Simulation summary

r2SCAN gives Zr2CuZn2 (C2/m) a net magnetic moment of 0.11 μB/atom. r²SCAN+U predicts that CeCrZrO6 (P42nm) has a net magnetic moment of 0.22 μB/atom. r2SCAN predicts that VCrAl (P3m1) has a net magnetic moment of 0.00 μB/atom. r2SCAN gives La6NiPt2 (P21/c) a net magnetic moment of 0.07 μB/atom.